Calculations on Li5SbO5 (C2/m) with r²SCAN50 yield a theoretical band gap of 8.3 eV. Calculations on Zn2YGe2 (Cmcm) with PET-MAD-S 1.6 (machine-learned potential) yield a formation energy of -0.4 eV per atom. With LDA, we obtain for Zn2Ni6C (Fm-3m) a density of states within about 0.4 eV of the Fermi level of 0.481 states/eV per atom. Calculations on HfZrO4 (I41/a) with M06-SX yield a volume of 11 Å³ per atom. Calculations on a (001)-oriented RuTl2Cl2Br4 surface (C2/m) (17.5 Å slab) with GGA-PBEsol yield a theoretical band gap of 0.0 eV. With HSE12s, we obtain for a (010)-oriented PtIr2 surface (Cmcm) (11.6 Å slab) a theoretical band gap of 0.0 eV. Calculations on the (100) surface of MgTiO3 (P-1) (10.0 Å film) with r²SCAN+D3(BJ) yield an electron affinity of 1.8 eV. Calculations on a (110)-oriented ZnIrTaMg surface (F-43m) (17.7 Å slab) with r²SCAN+SOC yield a work function of 4.4 eV. With r²SCAN, we obtain for a (100) surface slab of SnAgPd4 (~8 Å thick, indexed on the ordered crystal's axes) a density of states within about 0.2 eV of the Fermi level of 0.432 states/eV per atom. Calculations on a V_Co⁰ center (9-fold site) in In4Co2Sc3 (P-6) (27-atom supercell, elemental reference states) with SevenNet-0 (machine-learned potential) yield a formation energy of 0.9 eV. Calculations on a (10-10)-oriented BiSrK surface (P63/mmc) (15.3 Å slab) with WC yield a work function of 3.0 eV. Calculations on SnLiCsCl6 (P312) with GGA-PBEsol yield a static dielectric constant of 6. Calculations on Y2Sr2O5 (C2/m) with GGA-PBEsol yield a shear modulus (Hill average) of 52.62 GPa, a Young's modulus (Hill average) of 137.2 GPa, a highest zone-centre vibration of the computed cell of 525.1 cm⁻¹, a Poisson's ratio (Hill average) of 0.304, a longitudinal speed of sound in a polycrystal of 6.062 km/s and a transverse speed of sound in a polycrystal of 3.218 km/s. With HSE, we obtain for Cr substituting for Au in Au (Im-3m) (12.5% Cr) a density of states within about 0.4 eV of the Fermi level of 0.264 states/eV per atom, a spin polarisation near the Fermi level of 14.22 %, a net spin moment of the cell of 4.425 μB and a largest spin moment on one atom of 4.185 μB. Calculations on a Sc_V center (next to 4 Se and 2 Te) in V2Mo2Se7Te (Cm) (1 out of 4) with rVV10 yield a lattice constant a of 27.22 Å, a lattice constant b of 3.390 Å, a lattice constant c of 5.983 Å, a mean distance from the doped site to its 6 nearest neighbours of 2.716 Å and a change in volume per atom of 2.424 %. Calculations on I substituting for Te (4-fold site) in CsAlTe2 (C2) (1 in 16) with LDA yield a net spin moment of the cell of 1 μB and a largest spin moment on one atom of 0.447 μB. With GGA-PBEsol, we obtain for Nb substituting for Ti (12-fold site) in Ti4Ga2AlGe5 (C2) (1 in 16) a density of states within about 0.4 eV of the Fermi level of 0.440 states/eV per atom. Calculations on a (110)-oriented AlAg2La8 surface (C2/m) (14.8 Å slab) with HSE yield a density of states within about 0.2 eV of the Fermi level of 0.875 states/eV per atom. Calculations on Ga9Sr5 (C2/m) with GGA-PBEsol yield a density of states within about 0.4 eV of the Fermi level of 0.384 states/eV per atom. With r²SCAN, we obtain for LuCoH3 (Cmcm) a theoretical band gap of 0.0 eV. Calculations on a freestanding sheet of RhSbS3 (P21/m) (1L) with HISS yield an electron affinity of 4.4 eV. With r²SCAN-L, we obtain for Al3Co3Si4 (Im-3m) a density of states within about 0.4 eV of the Fermi level of 0.294 states/eV per atom. With PBEsol+DMFT, we obtain for perovskite TiYO3 a largest lasting moment of a d shell in the paramagnet of 0.878 μB and a largest instantaneous moment of a d shell of 1.333 μB. Calculations on a Bi_S center in GeS2 (I-42d) (1 out of 20) with AM05 yield a net spin moment of the cell of 0.999 μB and a largest spin moment on one atom of 0.513 μB. Calculations on a (100)-oriented PdCa3Ba surface (I4mm) (11.4 Å slab) with r²SCAN+SOC (remark: doubtful: it includes the strain energy of another functional's geometry) yield a surface energy of 0.5 J/m². Calculations on Mn2Mg25Se27 (R3m) (distant pair) with PBEsol+U yield a net spin moment of the cell of 10.01 μB and a largest spin moment on one atom of 4.556 μB. With rev-vdW-DF2, we obtain for a V_W⁰ center in WNbS4 (P1) (36-atom supercell, elemental reference states) (remark: doubtful: it includes the strain energy of another functional's geometry) a formation energy of 5.8 eV. Calculations on a Hf_Yb center in Au2Yb (I4/mmm) (1 out of 9) with r²SCAN (remark: doubtful) yield a substitution energy of 0.7 eV. Calculations on a (11-20)-oriented BiKSSe surface (R3m) (4.2 Å slab) with GGA-PBEsol yield an electron affinity of 2.3 eV. Calculations on a (11-20)-oriented AlInV4C2 surface (P-6m2) (5.9 Å slab) with HSE yield a work function of 3.9 eV. With GGA-PBEsol, we obtain for a V_P⁰ center (site 2 of 4) in Ga6InP4As3 (Cm) (42-atom supercell, elemental reference states) a formation energy of 3.4 eV. Calculations on PbCu6Pt2Sr4As7 (Cm) (distant pair) with rev-vdW-DF2 yield a density of states within about 0.4 eV of the Fermi level of 0.369 states/eV per atom.